{"formula": "C16H8I2N2O2", "sg": "P21/c", "xc": "r²SCAN+rVV10", "mean Bader charge (C) [e]": 0.21, "mean Bader charge (H) [e]": 0.19, "mean Bader charge (O) [e]": -1.19, "mean Bader charge (N) [e]": -1.34, "mean Bader charge (I) [e]": 0.11}
{"formula": "Na2Mg(SO4)2·16H2O", "sg": "P-1, No. 2", "xc": "r²SCAN+rVV10", "mean Bader charge (Na) [e]": 0.90, "mean Bader charge (Mg) [e]": 1.78, "mean Bader charge (H) [e]": 0.63, "mean Bader charge (S) [e]": 4.07, "mean Bader charge (O) [e]": -1.33}
{"formula": "Na4Y3SbTe8", "sg": "R-3m", "xc": "r²SCAN+rVV10", "mean Bader charge (Na) [e]": 0.85, "mean Bader charge (Y) [e]": 1.87, "mean Bader charge (Sb) [e]": 0.76, "mean Bader charge (Te) [e]": -1.22}
{"formula": "ikunolite (Bi4S3)", "xc": "r²SCAN+rVV10", "mean Bader charge (Bi) [e]": 0.69, "mean Bader charge (S) [e]": -0.93}
{"formula": "Al2 Ca2 Zn15", "sg": "R-3m, No. 166", "xc": "r2SCAN", "mean Bader charge (Ca) [e]": 1.34, "mean Bader charge (Zn) [e]": -0.23, "mean Bader charge (Al) [e]": 0.39}
{"formula": "In1 Pd1 Pt1", "sg": "P21/m, No. 11", "xc": "r2SCAN", "mean Bader charge (Pd) [e]": -0.24, "mean Bader charge (Pt) [e]": -0.64, "mean Bader charge (In) [e]": 0.88}
{"formula": "Cl5 Na1 Os1", "sg": "C2/c, No. 15", "xc": "r²SCAN+rVV10", "mean Bader charge (Na) [e]": 0.89, "mean Bader charge (Os) [e]": 1.52, "mean Bader charge (Cl) [e]": -0.48}
{"formula": "B1 Br3", "sg": "P63/m, No. 176", "xc": "r²SCAN+rVV10", "mean Bader charge (B) [e]": 1.73, "mean Bader charge (Br) [e]": -0.58}
{"formula": "Ga1 Ni6 Y2", "sg": "C2/m, No. 12", "xc": "r2SCAN", "mean Bader charge (Y) [e]": 1.62, "mean Bader charge (Ni) [e]": -0.52, "mean Bader charge (Ga) [e]": -0.14}
{"formula": "BaSrCu3CmO7", "sg": "Pmm2, No. 25", "xc": "r²SCAN+U", "mean Bader charge (Ba) [e]": 1.56, "mean Bader charge (Sr) [e]": 1.63, "mean Bader charge (Cu) [e]": 1.10, "mean Bader charge (Cm) [e]": 2.18, "mean Bader charge (O) [e]": -1.24}
{"formula": "CaAuSi", "sg": "Pnma", "xc": "r2SCAN", "mean Bader charge (Ca) [e]": 1.40, "mean Bader charge (Au) [e]": -1.28, "mean Bader charge (Si) [e]": -0.12}
{"formula": "Cd1 Lu2 Rh3", "sg": "P-3m1, No. 164", "xc": "r2SCAN", "mean Bader charge (Lu) [e]": 1.57, "mean Bader charge (Rh) [e]": -1.09, "mean Bader charge (Cd) [e]": 0.13}
{"formula": "Ge2 Pt1 Sr1", "sg": "R-3m, No. 166", "xc": "r2SCAN", "mean Bader charge (Sr) [e]": 1.38, "mean Bader charge (Pt) [e]": -1.15, "mean Bader charge (Ge) [e]": -0.12}
{"formula": "Cu1 F6 In1 Mg1", "sg": "P42nm, No. 102", "xc": "r2SCAN", "mean Bader charge (Cu) [e]": 0.87, "mean Bader charge (Mg) [e]": 1.80, "mean Bader charge (In) [e]": 2.19, "mean Bader charge (F) [e]": -0.81}
{"formula": "Ag1 Ca2 Sr1", "sg": "P4/mmm, No. 123", "xc": "r2SCAN", "mean Bader charge (Sr) [e]": 0.73, "mean Bader charge (Ca) [e]": 0.60, "mean Bader charge (Ag) [e]": -1.92}
{"formula": "Nd1 Ni2 Sn2", "sg": "I4/mmm, No. 139", "xc": "r2SCAN", "mean Bader charge (Nd) [e]": 1.56, "mean Bader charge (Ni) [e]": -0.49, "mean Bader charge (Sn) [e]": -0.29}